Simulation summary

Cu4MnSe4 (I-42m), neutral Mn vacancy, 36-atom cell by PBEsol → density of states within about 0.4 eV of the Fermi energy 0.529 states/eV per atom, electron spin polarization in an energy window around E_F 33.94 %, net spin magnetization integrated over the cell 8.293 μB, largest atomic spin magnetic moment 3.220 μB
Ba₄CaSn₃O₁₂ (No. 229) by r2SCAN → density of states within about 0.4 eV of the Fermi energy 0.732 states/eV per atom
ZrTiTe6 (P-1) by LDA → density of states within about 0.4 eV of the Fermi energy 0.371 states/eV per atom
CoNiSi (No. 62), Mo(Co) center, 25% Mo-doped by r2SCAN+rVV10 → density of states within about 0.4 eV of the Fermi energy 0.510 states/eV per atom, electron spin polarization in an energy window around E_F -40.25 %, net spin magnetization integrated over the cell 4.46 μB, largest atomic spin magnetic moment 1.473 μB
Ti₃Fe₃As₂P (No. 174) by PBEsol → density of states within about 0.4 eV of the Fermi energy 0.801 states/eV per atom, mixing energy relative to TiFeP and TiFeAs in the P-62m structure 5.370 meV per atom
HfZrBi (No. 107), neutral V(Zr) center, periodic cell with 27 atoms by optB88-vdW → density of states within about 0.4 eV of the Fermi energy 0.724 states/eV per atom
Zr₂PdPtIn₄ (No. 123) by PBEsol → density of states within about 0.4 eV of the Fermi energy 0.457 states/eV per atom, mixing energy relative to ZrPdIn₂ and ZrPtIn₂ in the P4/mmm structure -5.954 meV per atom
SrFe₂P₄ (No. 139), neutral V(Sr) center, periodic cell with 28 atoms by N12 → density of states within about 0.4 eV of the Fermi energy 0.576 states/eV per atom
SnGe₄Si₉ (No. 160) by LDA → density of states within about 0.4 eV of the Fermi energy 0.086 states/eV per atom
NbPt3Ni8 (P3m1) by r2SCAN → density of states within about 0.4 eV of the Fermi energy 1.003 states/eV per atom, electron spin polarization in an energy window around E_F -45.11 %, largest atomic spin magnetic moment 0.785 μB
Cu10Sn3 (P63/m), Cd substituting for Sn, 1 in 6 by HISS (remark: doubtful) → density of states within about 0.4 eV of the Fermi energy 0.153 states/eV per atom
NbMoS₂Se₂ (No. 44), neutral V(Se) center (next to 3 Mo), periodic cell with 24 atoms by r2SCAN+rVV10 → density of states within about 0.4 eV of the Fermi energy 0.450 states/eV per atom
ZrCuSi (No. 62) by r2SCAN → density of states within about 0.4 eV of the Fermi energy 0.413 states/eV per atom
Co₂AlSi₂ (No. 164), Nb(Al) center, 1 out of 6 by HSE06 → density of states within about 0.4 eV of the Fermi energy 0.187 states/eV per atom
kappa-phase Zr₉Mo₄O₃, Hf(Zr) center (14-fold site), 1 out of 18 by WC → density of states within about 0.4 eV of the Fermi energy 0.699 states/eV per atom
Ti₂V₁₁ (No. 166), neutral v(Ti) center, periodic cell with 52 atoms by r2SCAN+rVV10 → density of states within about 0.4 eV of the Fermi energy 1.252 states/eV per atom
V3Cr2Al2 (R-3m), neutral Al-on-Cr antisite, 28-atom cell by PBEsol → density of states within about 0.4 eV of the Fermi energy 0.924 states/eV per atom, electron spin polarization in an energy window around E_F 3.03 %, net spin magnetization integrated over the cell 3.075 μB, largest atomic spin magnetic moment 0.855 μB
Au₂Cu₂Sn₃Bi (No. 156) by r2SCAN+rVV10 → density of states within about 0.4 eV of the Fermi energy 0.397 states/eV per atom
Hf₃Ge (No. 1), Si(Ge) center, 1 out of 8 by r2SCAN → density of states within about 0.4 eV of the Fermi energy 0.792 states/eV per atom
ZrVSe₄ (No. 10), As(Se) center (next to 1 V and 2 Zr), 12.5% As-doped by r2SCAN → density of states within about 0.4 eV of the Fermi energy 0.404 states/eV per atom, electron spin polarization in an energy window around E_F 50.22 %, net spin magnetization integrated over the cell 1.464 μB, largest atomic spin magnetic moment 1.472 μB
Ag4GaSn (C2/m), neutral Ag vacancy (next to 7 Ag, 1 Ga and 4 Sn), 24-atom cell by LDA → density of states within about 0.4 eV of the Fermi energy 0.290 states/eV per atom
Hf3AlN (Cmcm) by rev-vdW-DF2 → density of states within about 0.4 eV of the Fermi energy 0.494 states/eV per atom
Ag₂ZnAsS₄ (No. 82), Ge(As) center, 1 out of 4 by PBEsol → density of states within about 0.4 eV of the Fermi energy 0.234 states/eV per atom
SrVNiAs₂ (No. 119), neutral v(Ni) center, periodic cell with 25 atoms by r2SCAN → density of states within about 0.4 eV of the Fermi energy 0.466 states/eV per atom, electron spin polarization in an energy window around E_F 48.42 %, net spin magnetization integrated over the cell 5.147 μB, largest atomic spin magnetic moment 1.538 μB